Computed values

Be$_{3}$ZnKF$_{9}$ in P$\bar{6}$c2, no. 188 | r2SCAN meta-GGA | powder d 0.04 pm/V | largest d with pump and harmonic polarised alike 0.06 pm/V | Miller ratio 0.068 pm/V
CaP in P-62m | r2SCAN meta-GGA | powder d 2.29 pm/V | largest d with pump and harmonic polarised alike 3.31 pm/V | Miller ratio 0.009 pm/V
Ba$_{2}$Si$_{3}$O$_{8}$ (dibarium trisilicate) in P2$_{1}$, no. 4 | r2SCAN meta-GGA | powder d 0.07 pm/V | largest d with pump and harmonic polarised alike 0.14 pm/V | Miller ratio 0.014 pm/V
CdSe in R3m | r2SCAN meta-GGA | powder d 19.0 pm/V | largest d with pump and harmonic polarised alike 33.5 pm/V | Miller ratio 0.120 pm/V